Calculated properties

Sr2SiO4 (I4/mmm)
functional: rigid-ion Morse (force field)
modulus of rigidity (Hill average): 54.20 GPa
isotropic Young's modulus in the Voigt–Reuss–Hill (VRH) scheme: 143.0 GPa
single-crystal elastic constant C11: 161.9 GPa
single-crystal elastic constant C12: 103.3 GPa
single-crystal elastic constant C13: 116.2 GPa
single-crystal elastic constant C33: 210.7 GPa

Hg3Zn4Te7 (I-4m2)
functional: PBEsol
modulus of rigidity (Hill average): 18.85 GPa
isotropic Young's modulus in the Voigt–Reuss–Hill (VRH) scheme: 49.81 GPa
single-crystal elastic constant C11: 76.19 GPa
single-crystal elastic constant C12: 24.43 GPa
single-crystal elastic constant C13: 38.62 GPa

In2Al2NAsSb2 (Fmm2, #42)
functional: MACE-MPA-0 (machine-learned potential)
remark: doubtful: it relaxed to a cell whose proportions differ from the given one's by over 8%
modulus of rigidity (Hill average): 18.09 GPa
isotropic Young's modulus in the Voigt–Reuss–Hill (VRH) scheme: 49.48 GPa
Poisson's ratio (Hill): 0.367
longitudinal wave velocity of the polycrystalline aggregate: 4.077 km s⁻¹
isotropic aggregate V_S: 1.867 km s⁻¹
θ_D^el: 215.3 K

Zn3Ru (P63/mmc)
functional: MACE-MPA-0 (machine-learned potential)
modulus of rigidity (Hill average): 48.14 GPa
isotropic Young's modulus in the Voigt–Reuss–Hill (VRH) scheme: 129.2 GPa
single-crystal elastic constant C11: 208.7 GPa
single-crystal elastic constant C12: 111.6 GPa
single-crystal elastic constant C13: 90.62 GPa
single-crystal elastic constant C33: 221.2 GPa

SnSc2N3 (Immm, #71)
functional: PET-OMAD-S (machine-learned potential)
modulus of rigidity (Hill average): 95.15 GPa
isotropic Young's modulus in the Voigt–Reuss–Hill (VRH) scheme: 239.2 GPa
Poisson's ratio (Hill): 0.257
longitudinal wave velocity of the polycrystalline aggregate: 7.119 km s⁻¹
isotropic aggregate V_S: 4.072 km s⁻¹
θ_D^el: 586.9 K

Zr3Bi2 (R-3m)
functional: PET-OMat-S (machine-learned potential)
modulus of rigidity (Hill average): 30.10 GPa
isotropic Young's modulus in the Voigt–Reuss–Hill (VRH) scheme: 79.63 GPa
single-crystal elastic constant C11: 116.0 GPa
single-crystal elastic constant C12: 57.93 GPa
single-crystal elastic constant C13: 54.46 GPa
single-crystal elastic constant C33: 109.2 GPa

BaSrCrTaO6 (F-43m)
functional: SevenNet-l3i5 (machine-learned potential)
remark: not the ground state
modulus of rigidity (Hill average): 89.09 GPa
isotropic Young's modulus in the Voigt–Reuss–Hill (VRH) scheme: 224.8 GPa
highest zone-center phonon frequency of the computed cell: 800.4 cm^-1
energy of mixing ΔE_mix (reference states: Sr2CrTaO6 and Ba2CrTaO6, both in space group I4/m): 7.312 meV atom⁻¹
Poisson's ratio (Hill): 0.262
longitudinal wave velocity of the polycrystalline aggregate: 6.287 km s⁻¹

CrTiSi3C5 (P3m1, #156)
functional: PBEsol
modulus of rigidity (Hill average): 86.72 GPa
isotropic Young's modulus in the Voigt–Reuss–Hill (VRH) scheme: 227.6 GPa
single-crystal elastic constant C11: 376.4 GPa
single-crystal elastic constant C12: 125.7 GPa
single-crystal elastic constant C13: 109.1 GPa
single-crystal elastic constant C33: 374.5 GPa